Within PBEsol + Landauer transport, Co at the Σ9 (221)[1-10] symmetric tilt grain boundary in fcc Rh (substituting for Rh, 1.15 solute atoms per nm²) (remark: the same calculation in r2SCAN missed its lab check on pure metals' clean boundaries; what a magnetic solute adds depends strongly on the functional; may not be converged) is found to have a spin-up specific resistance of 0.807 fΩ m² and a RA_↓ of 0.828 fΩ m².

Ru at the Σ17 (410)[001] symmetric tilt grain boundary in fcc Cu (substituting for Cu, 3.79 solute atoms per nm²) was studied in LDA + Landauer transport (remark: the same calculation in r2SCAN missed its lab check on pure metals' clean boundaries; what a magnetic solute adds depends strongly on the functional; the functionals differ on the solute's moment; may not be converged; its magnetic state is unsure), where its spin-up specific resistance equals 1.07 fΩ m² and its RA_↓ equals 1.07 fΩ m².

Within LDA + Landauer transport, Mn substituting for Al at the Σ7 (321)[-111] symmetric tilt grain boundary in CsCl-type NiAl (3.26 solute atoms per nm²) (remark: the same calculation in r2SCAN missed its lab check on pure metals' clean boundaries; the functionals differ widely on the added resistance; what a magnetic solute adds depends strongly on the functional; may not be converged) is found to have a spin-up specific resistance of 1.23 fΩ m² and a RA_↓ of 1.96 fΩ m².

Within PBEsol + Landauer transport, cobalt at a Σ5 (001) twist grain boundary in face-centered cubic iridium (on Ir sites, solute coverage 2.71 atoms/nm²) (remark: the same calculation in r2SCAN missed its lab check on pure metals' clean boundaries; the functionals differ widely on the added resistance; what a magnetic solute adds depends strongly on the functional; the functionals differ on the solute's moment; may not be converged) is found to have a spin-up specific resistance of 1.37 fΩ m² and a RA_↓ of 1.23 fΩ m².

Within LDA + Landauer transport, the Mn-decorated bcc Mo Σ11(113)[1-10] symmetric tilt GB (on Mo sites, solute coverage 1.01 atoms/nm²) (remark: the same calculation in r2SCAN missed its lab check on pure metals' clean boundaries; what a magnetic solute adds depends strongly on the functional; the functionals differ on the solute's moment; may not be converged; its magnetic state is unsure) is found to have a spin-up specific resistance of 1.65 fΩ m² and a RA_↓ of 1.65 fΩ m².

the L10 TiAl(101) / 7.2 O atoms per nm² / L10 TiAl(101) junction (listed from the bottom up, close-packed rows parallel, the two leads aligned) was studied in PBEsol + Landauer transport (remark: the same calculation in r2SCAN missed its lab check on sharp joins of pure metals; an idealized interface; its magnetic state is unsure), where its spin-up specific resistance equals 3.92 fΩ m² and its RA_↓ equals 3.92 fΩ m².

substitutional Mn on the Al sublattice at the Σ3 (112)[1-10] symmetric tilt boundary in L12 Al<sub>3</sub>Sc (GB solute coverage = 1.22 atoms nm⁻²) was studied in PBEsol + Landauer transport (remark: the same calculation in r2SCAN missed its lab check on pure metals' clean boundaries; what a magnetic solute adds depends strongly on the functional; may not be converged), where its spin-up specific resistance equals 3.78 fΩ m² and its RA_↓ equals 3.48 fΩ m².

Within LDA + Landauer transport, the Σ5 (210)[001] symmetric tilt GB in CsCl-type RuAl with Mn on Ru sites (GB solute coverage = 0.84 atoms nm⁻²) (remark: the same calculation in r2SCAN missed its lab check on pure metals' clean boundaries; what a magnetic solute adds depends strongly on the functional; may not be converged) is found to have a spin-up specific resistance of 3.64 fΩ m² and a RA_↓ of 3.69 fΩ m².